Formula & Symmetry & Theory & Result \\
\hline
Cs$_{5}$I$_{4}$Br & No. 87 & hybrid DFT (HSE06) & E$_{f}$ -1.7 eV/atom \\
As3O3Br3 & P-31m & r²SCAN+D4 & E$_{f}$ -0.9 eV/atom \\
HfU$_{3}$N$_{4}$ & No. 139 & DFT (r2SCAN) & E$_{f}$ -1.6 eV/atom \\
GaIrCoFe & No. 216 & DFT (r2SCAN) & average volume per atom 13 Å³/atom \\
Ba$_{2}$Be$_{2}$O$_{7}$B$_{2}$ & No. 149 & DFT (r2SCAN) & compression modulus 110 GPa \\
Mn2FeO4 & I41/amd & DFT (r2SCAN) & density ρ 5.08 g/cc; cohesive energy of the solid 5.15 eV/atom; density of states at the Fermi energy 0.455 per eV per atom \\
SrRbBr$_{3}$ & No. 221 & r²SCAN+rVV10 & net magnetic moment μ 0.0 μB/atom \\
MS2-LiB & P63/mmc & DFT (PBEsol) & Allen–Dynes logarithmic average frequency 44.4 meV; London magnetic penetration depth of the defect-free crystal 55 nm; intrinsic coherence length ξ$_{0}$ 298 nm; spread of SC gap Δ(k) over the FS 202 %; twice the first moment of the Eliashberg function α²F(ω) 2161 meV² \\